CoNSbSr$_{2}$ in No. 123 by DFT (r2SCAN) → states at Fermi level with spin-orbit coupling 0.60 per eV per atom